Computed values

Within r2SCAN+rVV10, ScAlN2(110) on an Al(110) substrate (remark: this method missed its lab check) is found to have an out-of-plane static permittivity of the film's bulk crystal of 10.3 and a bulk high-frequency dielectric constant of the film material along the film normal of 5.37.
I41/amd HfSiO4(101) on P63/mmc Co(0001) was studied in r2SCAN+rVV10 (remark: this method missed its lab check), where its out-of-plane static permittivity of the film's bulk crystal equals 11.4 and its bulk high-frequency dielectric constant of the film material along the film normal equals 3.77.
Within r2SCAN+rVV10, hexagonal Si3N4(0001) on a Ni(111) substrate (remark: this method missed its lab check) is found to have an out-of-plane static permittivity of the film's bulk crystal of 7.77 and a bulk high-frequency dielectric constant of the film material along the film normal of 4.09.
Within r2SCAN+rVV10, Cm ScAl3N4(010) on P-6m2 WN(0001), which rearranged (remark: this method missed its lab check) is found to have an out-of-plane static permittivity of the film's bulk crystal of 9.08 and a bulk high-frequency dielectric constant of the film material along the film normal of 4.82.
Within r2SCAN+rVV10, MgO(100) on an Au(100) substrate (remark: this method missed its lab check) is found to have an out-of-plane static permittivity of the film's bulk crystal of 9.38 and a bulk high-frequency dielectric constant of the film material along the film normal of 3.01.
SrF2(111) on a 1L-WS2 substrate was studied in r2SCAN+rVV10 (remark: this method missed its lab check), where its out-of-plane static permittivity of the film's bulk crystal equals 6.49 and its bulk high-frequency dielectric constant of the film material along the film normal equals 2.18.
Within r2SCAN+rVV10, BaF2(111) on a 1L-WS2 substrate (remark: this method missed its lab check) is found to have an out-of-plane static permittivity of the film's bulk crystal of 7.33 and a bulk high-frequency dielectric constant of the film material along the film normal of 2.30.
Within r2SCAN+rVV10, SiO2(100) (P41212) on a NiAl(110) substrate (remark: this method missed its lab check) is found to have an out-of-plane static permittivity of the film's bulk crystal of 4.10 and a bulk high-frequency dielectric constant of the film material along the film normal of 2.25.
Within r2SCAN+rVV10, c-BN(110) on a Mo(110) substrate (remark: this method missed its lab check) is found to have an out-of-plane static permittivity of the film's bulk crystal of 6.94 and a bulk high-frequency dielectric constant of the film material along the film normal of 4.47.
Within r2SCAN+rVV10, YScO3(100) on a Rh(110) substrate (remark: this method missed its lab check) is found to have an out-of-plane static permittivity of the film's bulk crystal of 20.6 and a bulk high-frequency dielectric constant of the film material along the film normal of 4.44.
Ta2O5(111) on a bcc W(100) substrate was studied in r2SCAN+rVV10 (remark: this method missed its lab check), where its out-of-plane static permittivity of the film's bulk crystal equals 26.0 and its bulk high-frequency dielectric constant of the film material along the film normal equals 5.01.
Within r2SCAN+rVV10, BaZrO3(100) (distorted by relaxation) on an Ir(100) substrate (remark: this method missed its lab check) is found to have an out-of-plane static permittivity of the film's bulk crystal of 50.1 and a bulk high-frequency dielectric constant of the film material along the film normal of 4.51.
Within r2SCAN+rVV10, SiO2(100) (I-42d) on a 1L-WSe2 substrate (remark: this method missed its lab check) is found to have an out-of-plane static permittivity of the film's bulk crystal of 3.75 and a bulk high-frequency dielectric constant of the film material along the film normal of 2.20.
ferroelectric orthorhombic HfO2(210) on a Pt(111) substrate was studied in r2SCAN+rVV10 (remark: this method missed its lab check), where its out-of-plane static permittivity of the film's bulk crystal equals 19.4 and its bulk high-frequency dielectric constant of the film material along the film normal equals 4.71.
Within r2SCAN+rVV10, I41/amd ZrSiO4(110) on Pm-3m RuAl(100) (remark: this method missed its lab check) is found to have an out-of-plane static permittivity of the film's bulk crystal of 12.5 and a bulk high-frequency dielectric constant of the film material along the film normal of 3.83.
Within r2SCAN+rVV10, trigonal La2O3(0001) on a Ta(111) substrate (remark: this method missed its lab check) is found to have an out-of-plane static permittivity of the film's bulk crystal of 24.9 and a bulk high-frequency dielectric constant of the film material along the film normal of 4.42.
AlGaN2(010) on a Ta(100) substrate was studied in r2SCAN+rVV10 (remark: this method missed its lab check), where its out-of-plane static permittivity of the film's bulk crystal equals 8.62 and its bulk high-frequency dielectric constant of the film material along the film normal equals 4.74.
Within r2SCAN+rVV10, ferroelectric orthorhombic ZrO2(100) on a TaC(100) substrate (remark: this method missed its lab check) is found to have an out-of-plane static permittivity of the film's bulk crystal of 21.5 and a bulk high-frequency dielectric constant of the film material along the film normal of 4.96.
Within r2SCAN+rVV10, Si2CN4(100) on an Ag(111) substrate (remark: this method missed its lab check) is found to have an out-of-plane static permittivity of the film's bulk crystal of 5.17 and a bulk high-frequency dielectric constant of the film material along the film normal of 2.85.
Within r2SCAN+rVV10, Pm-3m LaAlO3(110) on Im-3m Nb(110) (remark: this method missed its lab check) is found to have an out-of-plane static permittivity of the film's bulk crystal of 29.5 and a bulk high-frequency dielectric constant of the film material along the film normal of 4.48.
Mg(OH)2(0001) on a Mo(110) substrate was studied in r2SCAN+rVV10 (remark: this method missed its lab check), where its out-of-plane static permittivity of the film's bulk crystal equals 4.10 and its bulk high-frequency dielectric constant of the film material along the film normal equals 2.56.
P21/c La2Si2O7(011), distorted by relaxation, on Fm-3m Rh(110) was studied in r2SCAN+rVV10 (remark: this method missed its lab check), where its out-of-plane static permittivity of the film's bulk crystal equals 11.3 and its bulk high-frequency dielectric constant of the film material along the film normal equals 3.26.
Within r2SCAN+rVV10, YScO3(100) on an IrO2(100) substrate (remark: this method missed its lab check) is found to have an out-of-plane static permittivity of the film's bulk crystal of 20.6 and a bulk high-frequency dielectric constant of the film material along the film normal of 4.44.
Within r2SCAN+rVV10, MgO(100) on a FeCo(110) substrate (remark: this method missed its lab check) is found to have an out-of-plane static permittivity of the film's bulk crystal of 9.38 and a bulk high-frequency dielectric constant of the film material along the film normal of 3.01.